Calculated properties

Crystal, Symmetry, Theory, Result
GeO2, R3, r²SCAN+rVV10, net spin moment 0.00 μ_B/atom
KHgSb, P6_3/mmc, r²SCAN+rVV10, V/N 33.4 Å^3/atom